Calculated properties

* β-trigermanium tetranitride, Si_{Ge}, site fraction 1/12: vdW-DF-cx (remark: doubtful: it includes the strain energy of another functional's geometry) substitution energy E_sub -2.60 eV
* Bi1 Nb6 Sb1 (No. 200), In_{Sb}, site fraction 1/4: PET-MAD-S 1.6 (machine-learned potential) substitution energy E_sub 1.11 eV
* As1 Na3 Se3 (No. 198), P_{As}, site fraction 1/4: PET-OMat-S (machine-learned potential) substitution energy E_sub 0.11 eV
* Cd3 S2 Se1 (No. 156), Cl_{S} (site 2 of 2), site fraction 1/8: PBEsol substitution energy E_sub 0.41 eV
* ordered Ge1.5Si1.5N4 (No. 146), C_{N} (next to 3 Ge), site fraction 1/16: PBE (remark: doubtful: it includes the strain energy of another functional's geometry) substitution energy E_sub 2.29 eV
* beta-trisilicon tetranitride, C_{N} (site 2 of 2), site fraction 1/16: PBE substitution energy E_sub 3.42 eV
* ordered WS1.5Te0.5 (No. 31), Br_{Te}, site fraction 1/4: PET-OMAD-S (machine-learned potential) (remark: doubtful: it includes the strain energy of another functional's geometry) substitution energy E_sub 0.15 eV
* Ti3WAl8 (Amm2), V substituting for Ti (site 2 of 3), 1 in 9: PET-OMat-S (machine-learned potential) substitution energy E_sub 0.74 eV
* Li2TaNbO6 (R3), Mo substituting for Ta, 1 in 4: WC (remark: doubtful: it includes the strain energy of another functional's geometry) substitution energy E_sub 3.95 eV
* MgZn3O4 (R-3m), N substituting for O (next to 6 Zn), 1 in 16: SevenNet-l3i5+D3(BJ) (machine-learned potential) substitution energy E_sub 3.77 eV
* Hf1 Nb3 O8 (No. 71), N_{O} (site 3 of 5), site fraction 1/16: PBEsol substitution energy E_sub 2.81 eV
* Y4ZnP4O (P-43m), F substituting for O, 1 in 4: SevenNet-0+D3(BJ) (machine-learned potential) substitution energy E_sub -0.09 eV
* yttrium sesquioxide (Y2O3) (No. 167), La_{Y}, site fraction 1/12: PBEsol substitution energy E_sub 0.56 eV
* Zr2Sn2S5Se3 (Cm), Cl substituting for S (site 2 of 3), 1 in 10: SevenNet-0 (machine-learned potential) substitution energy E_sub -0.82 eV
* Cd1 Hg2 S3 (No. 156), In_{Cd}, site fraction 1/4: PBEsol (remark: doubtful: it includes the strain energy of another functional's geometry) substitution energy E_sub 0.38 eV
* CdSn5O6 (Pmm2), S substituting for O (site 1 of 4), 1 in 12: LDA (remark: doubtful: it includes the strain energy of another functional's geometry) substitution energy E_sub 2.74 eV
* C2 Mo1 Ti1 (No. 166), Cl_{C}, site fraction 1/14: r²SCAN (remark: doubtful) substitution energy E_sub 1.17 eV
* Al4 As6 B3 N1 (No. 8), Si_{B} (site 1 of 3), site fraction 1/9: r²SCAN (remark: doubtful: it includes the strain energy of another functional's geometry) substitution energy E_sub 0.36 eV
* hcp hafnium metal (No. 194), Ta_{Hf}, site fraction 1/36: SCAN (remark: doubtful: it includes the strain energy of another functional's geometry) substitution energy E_sub 0.65 eV
* TiAl2 (Cmmm), Hf substituting for Ti, 1 in 12: PET-MAD-S 1.6 (machine-learned potential) substitution energy E_sub 0.17 eV
* Ge1 Hf1 O4 (No. 186), Ga_{Ge}, site fraction 1/6: SevenNet-l3i5 (machine-learned potential) substitution energy E_sub 1.34 eV
* C1 Ge1 Si2 (No. 156), P_{Ge} (site 2 of 3), site fraction 1/9: PBEsol (remark: doubtful) substitution energy E_sub -0.95 eV
* rock-salt vanadium(IV) carbide, S_{C}, site fraction 1/16: r2SCAN+rVV10 (remark: doubtful: it includes the strain energy of another functional's geometry) substitution energy E_sub 0.26 eV
* α-Ti (P63/mmc), Ta substituting for Ti, 1 in 36: PET-OMat-S (machine-learned potential) substitution energy E_sub 0.28 eV
* Al1 Os2 Ta1 (No. 225), Ga_{Al}, site fraction 1/8: MACE-MPA-0 (machine-learned potential) substitution energy E_sub 1.04 eV
* ordered SnSSe0.5Te0.5 (No. 156), Bi_{Te}, -2% biaxial strain in the (0001) plane (indexed on the ordered cell), 1 in 4: LDA substitution energy E_sub 0.04 eV
* kesterite copper zinc tin selenide, In_{Sn}, site fraction 1/4: MACE-MPA-0+D3(BJ) (machine-learned potential) substitution energy E_sub -0.32 eV
* As2 Ga2 In1 P1 (No. 156), Zn_{In}, site fraction 1/4: SevenNet-0 (machine-learned potential) substitution energy E_sub -0.19 eV
* Bi1 O3 Sc1 (No. 161), Sn_{Sc}, site fraction 1/6: PBEsol (remark: doubtful: it includes the strain energy of another functional's geometry) substitution energy E_sub 6.88 eV
* Al2 As4 Ga1 Sc1 (No. 139), O_{As} (next to 2 Al, 2 Ga and 2 Sc), site fraction 1/16: LAK (remark: doubtful: it includes the strain energy of another functional's geometry) substitution energy E_sub -4.26 eV
* ordered MgS0.75Te0.25 (No. 156), Sb_{Te}, site fraction 1/4: LDA (remark: doubtful: it includes the strain energy of another functional's geometry) substitution energy E_sub 1.83 eV
* Bi4S3Te3, I substituting for S (3-fold site) in a sheet, 1 in 6: PBEsol (remark: doubtful: it includes the strain energy of another functional's geometry) substitution energy E_sub -0.04 eV